- ScOsGe [P-62m, hexagonal], r2SCAN structure: r2SCAN average Fermi velocity 4.61 ×10⁵ m/s
- Ba-doped, O-deficient anatase TiO2 (1 Ba_Ti + 1 V_O in 16 f.u.), lowest arrangement found, stress-free, space group P1, the ideal anatase cell's axes a ≤ b: r²SCAN+rVV10 (remark: this method missed its lab check; the anatase cell is partly reconstructed; functionals disagree on whether it's polar; the cell is polar, so this may be a frozen ferroelectric's response) soft-mode frequency along the a axis 41 cm-1, soft-mode frequency along the b axis 259 cm-1, c-axis soft-mode frequency 333 cm-1, fraction of the a-axis ionic permittivity due to the soft mode 0.21, ratio of the soft-mode dielectric strength to the ionic permittivity along b 0.30, fraction of the c-axis ionic permittivity due to the soft mode 0.11
- low-density amorphous InGaZnO4 (4.75 g/cm³), O atom (bonded to 1 In, 1 Ga and 1 Zn; 2.47 Å from the defect) at an O vacancy holding two H (charge 0; as two H on metals; the missing O was bonded to 2 In, 1 Ga and 1 Zn; nearest metals Zn at 2.0 Å, Ga at 2.4 Å, In at 2.5 Å, In at 2.5 Å and Ga at 3.3 Å): r2SCAN (remark: such values missed their lab check; a learned potential made the glass; the sign means little, as η is near 1) ¹⁷O quadrupole coupling constant (C_Q) -4.23 MHz, asymmetry parameter of the nuclear quadrupole interaction 0.93
- wurtzite CdS [P6_3mc, hexagonal], As_S: DD-RSH-CAM (remark: a further charge may be stable; this method missed its lab check) q_max (stable charge states) 5 e, lowest stable net charge -1 e
- amorphous In-Ga oxide (In:Ga = 1:2), In atom (bonded to 6 O; to 5 O without the defect; 4.00 Å from the defect) at interstitial H (charge -1; as a hydroxyl; nearest metals In at 2.6 Å, In at 2.8 Å, Ga at 2.9 Å, Ga at 3.0 Å and Ga at 3.4 Å): HSE06 on r²SCAN geometries (remark: such values missed their lab check, which had only other elements; a learned potential made the glass; metals trap two of the electrons, and in HSE06 such forms are almost never as stable as charge +1) C_Q(¹¹⁵In) -245 MHz
- gas-phase reaction GaH2(NiPr2) → GaH2(NHiPr) + propene: transition-state theory on ωB97M-V//PBE0-D3(BJ) (remark: not checked against measurements) base-10 logarithm of the high-pressure limiting rate constant (in s⁻¹) at 200 °C -18.6, base-10 logarithm of the high-pressure limiting rate constant (in s⁻¹) at 300 °C -12.9, base-10 logarithm of the high-pressure limiting rate constant (in s⁻¹) at 400 °C -9.0
- substitutional La_Hf defect at the (110) 180° domain wall of Pca2_1 Hf0.5Zr0.5O2, with the tetragonal pattern reversed and the polar layers in register, cations ordered in planes that alternate along c, charge -1, defect at (0.5, 0.5, 0) of the non-polar parent's cell, one defect per 74 Å² of wall, wall moving with oxygen crossing the cation plane: LDA on r²SCAN+rVV10 geometries (remark: not checked against measurements; depends on the cell's width) barrier to domain-wall motion in the defect-free reference, same wall area 0.257 eV
- the gas-phase reaction Ti(N(CH3)2)3Cp → Ti(CH3NCH2)(N(CH3)2)Cp + HN(CH3)2: PBE0-D3(BJ) transition-state imaginary frequency, given as a positive number 1425 cm-1, length of the breaking C-H bond in the transition state 1.446 angstrom, length of the breaking Ti-N bond in the transition state 2.131 angstrom, length of the forming N-H bond in the transition state 1.307 angstrom
- amorphous Si3N4 with 4.3 NH2 and 4.3 NH per nm², etch step (*N)3SiF + HF(g) + NH3(g) → (*N)2SiF2 + *NH + NH3(g) (HF breaking the Si-N back bond, with NH3 as the proton's relay), at the Si that starts bonded to F at 1.61, N at 1.74, N at 1.74 and N at 1.75 Å, whose 1.74 Å bond breaks, 1.16 nm² cell: transition-state theory on rev-vdW-DF2//r²SCAN+rVV10 (remark: r2SCAN+rVV10 missed its lab check on barriers; a higher saddle may lie on the way; its edge-sharing tetrahedra may be unusually reactive; one patch of a glass that a learned potential made; one site of one small amorphous model; the surface is metastable, as it has a lower form) common logarithm of the rate coefficient in s⁻¹ for crossing the barrier from the adsorbed state at 25 °C -25.9, common logarithm of the rate coefficient in s⁻¹ for crossing the barrier from the adsorbed state at 250 °C -9.6, common logarithm of the rate coefficient in s⁻¹ for crossing the barrier from the adsorbed state at 600 °C -1.0
- CaPtSn [Pnma, orthorhombic], r2SCAN structure, axes b < a < c: r²SCAN+SOC ballistic conductance per unit area across the (111) plane 0.384 ×10¹⁵ S/m²
- the reaction MoO(OH)I2* → MoO2I2* + H* on Mo(110): optB88-vdW//rev-vdW-DF2 (remark: this method puts whole depositions too far uphill) reaction energy relative to isolated adsorbed species, without coadsorbate interactions -1.03 eV
- AlH(CH3)I_ads → Al(CH3)I_ads + H_ads on aluminum-terminated theta-phase CuAl2(001): RPBE//rev-vdW-DF2 transition-state energy relative to the adsorbed reactant 0.49 eV, E_TS relative to the gas-phase reactant -0.76 eV